Simulation summary

## GaB4N3As2 (space group No. 8)
r2SCAN+D3(BJ) results
mean distance between the gallium site and the 2 closest atoms: 1.923 Å